First-principles data

formula & symmetry & theory & average volume per atom [Å³/atom] \\
\hline
tetragonal Cu5AlO4 & #123 & r2SCAN meta-GGA & 11 \\
monoclinic Si2B11P & #8 & r2SCAN meta-GGA & 10 \\
triclinic Ca2La2O5 & #2 & r2SCAN meta-GGA & 16 \\
monoclinic WRh3As5 & #14 & r2SCAN+rVV10 & 16 \\